Simulation summary

We ran r²SCAN on Ga substituting for Ge in Na2TiGeO5 (P4/nmm) (1 in 4) and found that its calculated widest gap in the density of states around E_F is 3.838 eV and its calculated E_gap (HOMO-LUMO) is 0.000 eV.
When MnNi2 (001) (#141) (film 10.8 angstroms in thickness) is calculated with PBEsol, the D(E) averaged from about 0.2 eV below to about 0.2 eV above E_F is 1.028 states/eV per atom, the electron spin polarization in an energy window around E_F is 35.09 % and the highest spin moment of any atom is 3.667 μB.
We ran LDA on MgCd2ZnTeS3 (#8) and found that its hole effective mass m_h* harmonically averaged over directions is 0.317 m_e.
We ran MS-B86bl on Mg2AgInSe4 (I-42m) (remark: doubtful: it includes the strain energy of another functional's geometry) and found that its heat of formation is -0.82 eV per atom.
We ran PBEsol on the Si(Ge) defect (3-fold site) in La2Pt2Ge3 (#11) (substituted fraction x = 1/12) and found that its D(E) averaged from about 0.4 eV below to about 0.4 eV above E_F is 0.415 states/eV per atom.
When a thin (100)-oriented layer of SrFeCoSi2 (about 12 Å thick, with calcium in place of the outermost strontium) is calculated with PBEsol, the workfunction is 4.26 eV.
We ran HSE06 on the (11-20) surface of SrRu2O6 (P-31m) (10.5 Å film) (remark: doubtful: the k-points may have missed a band edge, or a crossing of bands) and found that its E_vac − E_CBM is 5.25 eV.
When Ga substituting for Al (12-fold site) in CoAg2Al2 (I4mm) (1 in 10) is calculated with PBEsol, the substitution energy is 0.26 eV.
We ran r²SCAN+SOC on Ta3Al (001) (#63) (film 4.7 angstroms in thickness) and found that its workfunction is 4.78 eV.
We ran PBEsol on Fe9Pt2Ni (#123) and found that its cell length a is 3.708 Å and its c-axis lattice parameter is 10.44 Å.
We ran r²SCAN on the Re(Ga) defect in FeCo2Ga (#225) (substituted fraction x = 1/8) and found that its substitution energy is 1.11 eV.
When the Ta(Zr) defect in Zr2Fe2In (#127) (substituted fraction x = 1/12) is calculated with MS-PBEl (remark: doubtful: it includes the strain energy of another functional's geometry), the substitution energy is 0.81 eV.
We ran vdW-DF3-opt1 on Sc2Se (100) (#62) (film 10.8 angstroms in thickness) and found that its D(E) averaged from about 0.2 eV below to about 0.2 eV above E_F is 1.093 states/eV per atom.
When the Te(Ni) defect in rhombohedral perovskite LaNiO3 (Te doping level: 7.14%) is calculated with HSE12, the D(E) averaged from about 0.4 eV below to about 0.4 eV above E_F is 0.058 states/eV per atom, the electron spin polarization in an energy window around E_F is 100 %, the net magnetic moment of the simulation cell (spin only) is 16 μB and the highest spin moment of any atom is 1.652 μB.
We ran WC on the Au(Si) defect in A15 Mo3Si (#223) (substituted fraction x = 1/8) and found that its D(E) averaged from about 0.4 eV below to about 0.4 eV above E_F is 0.489 states/eV per atom.
When a thin (100)-oriented layer of Ni2AgSn (t_film ≈ 9 Å, surface ∥ parent {0001}_hex, Ge replacing the outermost Sn) is calculated with r²SCAN, the workfunction is 4.64 eV.
When a sheet of Sn2SSe3 (P-1) (2 layers) is calculated with r²SCAN+D3(BJ), the energy of cleavage is 0.28 J/m².
When LaFeCN (#129) is calculated with r²SCAN, the D(E) averaged from about 0.2 eV below to about 0.2 eV above E_F is 0.383 states/eV per atom.
When Sc2Pt2In (#127) is calculated with OFR2, the D(E) averaged from about 0.4 eV below to about 0.4 eV above E_F is 0.629 states/eV per atom.
We ran r²SCAN on GeSbTe (#52) and found that its calculated lowest direct bandgap is 0.945 eV.
We ran MACE-MPA-0 (machine-learned potential) on the S(N) defect in In4NP3 (#25) (substituted fraction x = 1/4) and found that its substitution energy is -1.61 eV.
When the Ge(Ti)^0 defect (8-fold site) in ordered Zr2.5Ti2.5Ge3 (#38) (relative to the pure elements, supercell of 32 atoms) is calculated with LDA (remark: doubtful: it includes the strain energy of another functional's geometry), the formation energy is 1.92 eV.
We ran OFR2 on KOsOCl4 (#2) and found that its calculated energy band gap is 0.00 eV.
When Ta substituting for V (site 2 of 4) in Nb3V8Al (P3m1) (1 in 24) is calculated with HSE12s, the D(E) averaged from about 0.4 eV below to about 0.4 eV above E_F is 0.859 states/eV per atom.